DFT results

Task: estimate the r2SCAN result for tetragonal PrCoSb2 in P4/nmm.
Answer: modulus of rigidity (G) 40.4 GPa, modulus of elasticity 102 GPa, Poisson's ratio σ 0.27, density ρ 7.64 g/cm3, B 72.5 GPa and A^U 0.07

As measured, Ba6Nb2O11 (phase not stated) has a density of 5.98 g/cm³ (given as specific gravity).
Task: estimate the r2SCAN result for Ba6Nb2O11 in P1.
Answer: modulus of rigidity (G) 37.2 GPa, modulus of elasticity 97.8 GPa, Poisson's ratio σ 0.31, density ρ 5.86 g/cm3, B 85.8 GPa and A^U 0.13

Task: estimate the r2SCAN result for monoclinic Rh2InTe in P21/c.
Answer: enthalpy of formation -0.41 eV atom⁻¹

Task: estimate the r2SCAN result for orthorhombic KCuPaS3 in Cmcm.
Answer: Cu quadrupolar coupling constant CQ (absolute value) 4.19 MHz and highest NQR transition frequency for Cu 2.15 MHz

Task: estimate the r2SCAN result for monoclinic CsNpO4 in P21/c.
Answer: O 2p electron count per atom (filled states) 4.4 and DOS-weighted average of E − E_VBM over occupied O 2p states -2.23 eV

Q: What does r2SCAN give for CaZnIrO5 in C2/c?
A: The atomic volume is 12.3 Å³ per atom.

Task: estimate the r2SCAN result for monoclinic Au3Zn7 in C2/m.
Answer: atomic volume 15.0 Å³ per atom

Task: estimate the r2SCAN result for tetragonal Sc5RhZn4 in P4/mmm.
Answer: ε2^inter(0.5 eV) 14, ε2^inter(0.75 eV) 8.7, ε2^inter(1 eV) 8.2, ε2^inter(1.25 eV) 15, ε2^inter(1.5 eV) 19 and ε2^inter(2 eV) 14

Task: estimate the r2SCAN result for rhombohedral CaMg2Al9 in R-3m.
Answer: density of states at the Fermi energy 0.42 per eV per atom

Q: What does r2SCAN give for hexagonal ScHfPt4Ga2 in P-6m2?
A: The modulus of rigidity (G) is 61.1 GPa, the modulus of elasticity is 165 GPa, the Poisson's ratio σ is 0.35, the density ρ is 13.9 g/cm3, the B is 180 GPa and the A^U is 0.16.

Task: estimate the r2SCAN result for Zr4SbAsP2 in P-6m2.
Answer: atomic volume 20.4 Å³ per atom

Task: estimate the r²SCAN+rVV10 result for monoclinic NdYI6 in C2.
Answer: mh at 9° to the (001) plane normal 0.61 mₑ, effective mass of holes at 9° to the a-axis 2.0 mₑ and b-axis hole effective mass 4.5 mₑ